Formula, System, Method, Remark, Result
CNH2(a) → NH2(a) + C(a) on the molybdenum (321) surface, -, r2SCAN+rVV10//rev-vdW-DF2, not checked against measurements, ΔE_r (each adsorbed species calculated separately) -1.22 eV
amorphous SiO2 with 4.1 OH/nm², "reaction [C2H3O2]* + Ru(acac)2(CO)2 → [C2H3O2]Ru(acac)2(CO)* + CO (Ru(acac)2(CO)2 = bis(acetylacetonato)dicarbonylruthenium) at a full inhibitor layer of acetic acid (bound by AcOH + OH* → C2H3O2* + H2O; 3.4 per nm²), less one molecule per cell,, slab cell with a surface area of 1.45 nm²", HSE06-D3(BJ)//r2SCAN+rVV10, not checked against measurements; one patch of a glass that a learned potential made; the separated products may be too high; the slab has a lower form, ΔE_rxn (separated reactants → separated products) 0.38 eV